Calculated properties

Crystal  Space group  Case  Theory  Calculated band gap Eg [eV]  lab value
In4Ga2Se5S  P3m1  P = 2 GPa  GLLB-SC  1.11  -
ScHfTaO6  P-31c  -2.25% biaxial strain parallel to (0001), zero out-of-plane strain  ωB97X  10.43  -
CsCl-type caesium bromide  -  -  WC  4.16  band gap 7.3 eV (CsCl type, mostly low-temperature values)
A15 V3Au  Pm-3n  +0.75% (111) biaxial strain  r²SCAN  0.00  unstrained V3Au (A15, Pm-3n): band gap 0 eV (a metal, no gap)
Cu3IrZn8  Pm-3m  -  r2SCAN+SOC  0.00  -
ordered Hg0.5Cd0.5Se0.5Te0.5  P-4m2  in the unit cell of HgZnSeTe  PBEsol+SOC  0.00  -
C10H2F4O2S  P-1  P = 2 GPa  LDA  2.61  -
ordered HfPtS1.5Se2.5  P3m1  P = 8 GPa  LDA  0.00  -